Calculated properties

Formula  Space group  System  Theory  RPBE energy above the lower-energy polymorph in the attempt's report [meV/atom]
B2 AlPd  -  compare: structure  RPBE against the same structure relaxed again  35
pyrochlore Sc2Si2O7  Fd-3m  compare: structure  RPBE against the same structure relaxed again  134